DFT results

| compound | space group | system | theory | remark | result |
|---|---|---|---|---|---|
| amorphous In-Ga-Zn oxide (In:Ga:Zn = 2:1:2) | - | O atom (neighbours Zn at 2.05 Å (which has 4 O), In at 2.08 Å (4 O), In at 2.10 Å (6 O), In at 2.17 Å (5 O); 2.25 Å from the defect) at an O vacancy (charge +2; the missing O was bonded to 1 In and 3 Zn; nearest metals Zn at 1.9 Å, Zn at 2.4 Å, Zn at 2.4 Å, In at 2.6 Å and Zn at 3.1 Å) | r2SCAN meta-GGA | not checked against measurements; a learned potential made the glass; without the cell's charged background, about 0.2 eV higher per unit of positive charge; with the core hole its sign may differ | initial-state O 1s binding-energy shift (relative to its element's mean in the defect-free film) 0.61 eV; initial-state O 1s binding-energy shift (relative to the same atom without the defect) 0.81 eV |
| diffusion of the interstitial N in bulk θ-CuAl2 | - | - | RPBE+D4 | the same calculation in r2SCAN missed its lab check | migration barrier 1.60 eV |
| low quartz (SiO<sub>2</sub>) | - | (Hf<sub>Si</sub> + S<sub>O</sub>) complex, most stable configuration of each charge state | HSE06 hybrid DFT | the supercell may bias an open shell's anisotropy; not checked against measurements | lowest principal value of the elastic dipole (positive if it expands the crystal) (charge +1, Fermi level at the valence band top) -2.8 eV; middle principal value of the elastic dipole (positive if it expands the crystal) (charge +1, Fermi level at the valence band top) 3.3 eV; highest principal value of the elastic dipole (positive if it expands the crystal) (charge +1, Fermi level at the valence band top) 13.2 eV |
| SiGe (F-43m) with 6.25% of the Si atoms replaced by Be (1.5×10²¹ cm⁻³) | - | ordered alloy phase, periodic dopants in the neutral charge state, undoped r2SCAN lattice vectors, spin-orbit effects omitted | HSE06 on r2SCAN geometries | not checked against measurements | number of free holes per dopant 2; computed band gap of the undoped host 1.091 eV |
| a bilayer of GaSe-type GaInS2 (S-In-Ga-S from the bottom) on SnS2 in AbC AbbA stacking | - | sites lettered from the bottom, anions in capitals, strained to a common lattice | r2SCAN+rVV10 | not checked against measurements | interlayer spacing between the facing atomic planes 3.074 Å; electrostatic potential step (vacuum above minus below) 439.8 mV; interlayer shear mode of rigid layers 16.2 cm-1; interlayer breathing mode of rigid layers 29.0 cm-1; electron transfer from the lower layer to the upper -0.30 ×10¹² cm⁻² |
| W substituting for Si near the interface of SiO<sub>2</sub> on Si<sub>3</sub>N<sub>4</sub> | - | site with 1 N and 3 O neighbors in amorphous SiO<sub>2</sub>, 1.2 Å away from interface 2 | TASK | one site in one model; one charge is only metastable; the same calculation in HSE06 missed its lab check | transition level above valence band of amorphous Si3N4 (+2/+1) -0.81 eV |
| SiH<sub>3</sub>Cl adsorbed on silicon-terminated CoSi<sub>2</sub>(111) with a precoverage of 4.0 cyclopentadienyl per nm² | - | slab cell with a surface area of 1.49 nm² | rev-vdW-DF2 | this method missed its lab check on clean surfaces; the layer has a lower arrangement that the search missed | adsorption energy (negative if bound) -0.39 eV |
| beta-Si3N4 | P63/m | B on Si's site next to Si on N's site, on the N site with 3 Si neighbours at a mean 1.73 Å, net spin 0 μB at charge 0 and 1 μB at charge -1 | HISS + one-dimensional multiphonon theory with HSE06 coupling | the same atoms are lower as another defect; one charge is never the lowest (negative U); from an extrapolated curve; such values missed their lab check badly, and real capture can be far faster | direct multiphonon capture cross-section at 300 K (electron capture at charge 0) 2.7e-14 cm² |